Compound & Space group & Case & Method & Remark & Ionization potential [eV] \\
\hline
NiNbO4(001) surface & P2/c, monoclinic & thickness t = 9.9 Å & HSE06 & doubtful: this k-mesh is coarse for a metal & 8.57 \\
Nb2S5 & Pmmn, orthorhombic & two-dimensional (2D) nanosheet, 2L & vdW-DF2 & - & 6.59 \\
ordered CdSe0.5Te0.5(11-20) surface & P3m1, trigonal & thickness t = 6.7 Å & PBE & - & 5.51 \\
CdZnTe2 & P3m1 & (11-20) surface, 6.6 Å film & r²SCAN & - & 5.71 \\